DFT results

We ran r2SCAN meta-GGA on CaAg₅Al₂ intermetallic (Immm) and found that its bulk modulus is 72 GPa. When Li2SrNb2O7 (Cmcm) is calculated with r2SCAN meta-GGA, the bulk modulus is 120 GPa. We ran r2SCAN meta-GGA on Y2RuGa3 (P63/mmc) and found that its bulk modulus is 107 GPa. We ran r2SCAN meta-GGA on Sc₃AsS₂ (P3̄m1) and found that its bulk modulus is 99 GPa. We ran r2SCAN meta-GGA on the barium iridium oxide Ba₂IrO₄ (I4/mmm) and found that its bulk modulus is 125 GPa. When HfTiFe intermetallic (Imma) is calculated with r2SCAN meta-GGA, the bulk modulus is 123 GPa. We ran r2SCAN meta-GGA on cubic hafnium oxide (Fm3̄m) and found that its bulk modulus is 271 GPa. In experiments on HfO2 (PbCl2 type, Pnma), the bulk modulus is 340 GPa. We ran r2SCAN meta-GGA on Ti3Ni4Al2 (P-3m1) and found that its bulk modulus is 165 GPa. When PdSnS4 (P2/m) is calculated with r²SCAN+rVV10, the bulk modulus is 42 GPa. When the calcium indium germanide Ca₂In₃Ge₂ (Cmmm) is calculated with r2SCAN meta-GGA, the bulk modulus is 44 GPa. When the barium palladium zinc boride Ba₂Pd₆ZnB (R3̄m) is calculated with r2SCAN meta-GGA, the bulk modulus is 89 GPa. We ran r²SCAN+U on SrCo(CO₃)₂ (P1̄) and found that its bulk modulus is 94 GPa. When C₁₀H₂₂O₂ (P2₁/c) is calculated with r²SCAN+rVV10, the bulk modulus is 14 GPa. We ran r2SCAN meta-GGA on Ta₃Mo₅ intermetallic (Im3̄m) and found that its bulk modulus is 252 GPa. We ran r²SCAN+U on Fe₆OF₁₁ (Cm) and found that its bulk modulus is 114 GPa. When the terbium nickel carbide Tb₂Ni₅C₃ (P4/mbm) is calculated with r2SCAN meta-GGA, the bulk modulus is 171 GPa. We ran r2SCAN meta-GGA on the yttrium tin boride Y₃SnB (Pm3̄m) and found that its bulk modulus is 69 GPa. When O3-type potassium chromite is calculated with r²SCAN+U, the bulk modulus is 129 GPa. We ran r2SCAN meta-GGA on MgNiRhSb (F-43m) and found that its bulk modulus is 144 GPa. We ran r2SCAN meta-GGA on Mg3In4Al (I4/mmm) and found that its bulk modulus is 49 GPa. When the calcium platinum tin germanide Ca₂Pt₄SnGe₃ (P4̄m2) is calculated with r2SCAN meta-GGA, the bulk modulus is 114 GPa. When SrZn₃(CO₃)₄ (R32) is calculated with r2SCAN meta-GGA, the bulk modulus is 117 GPa. We ran r2SCAN meta-GGA on HfCuIn₂ intermetallic (P4/mmm) and found that its bulk modulus is 106 GPa. We ran r2SCAN meta-GGA on Mg₂Ag₄ZnGa₂ intermetallic (C2/m) and found that its bulk modulus is 78 GPa. When SrLa₄Au₅ intermetallic (P4/mmm) is calculated with r2SCAN meta-GGA, the bulk modulus is 64 GPa. When the calcium silver arsenide CaAg₄As₂ (R3̄m) is calculated with r2SCAN meta-GGA, the bulk modulus is 69 GPa. When Th₂B₂C₃ (Pnnm) is calculated with r2SCAN meta-GGA, the bulk modulus is 165 GPa. When CaEu2Cu2O6 (C2/c) is calculated with r2SCAN meta-GGA, the bulk modulus is 117 GPa. We ran r2SCAN meta-GGA on the copper cadmium fluoride CuCdF₄ (I4/mcm) and found that its bulk modulus is 104 GPa. When Y2NiCoO6 (P21/c) is calculated with r²SCAN+U, the bulk modulus is 192 GPa. When the barium strontium sulfide Ba₂SrS₃ (Immm) is calculated with r²SCAN+rVV10, the bulk modulus is 49 GPa. When the hafnium molybdenum carbide Hf₃MoC₄ (R3̄m) is calculated with r2SCAN meta-GGA, the bulk modulus is 271 GPa.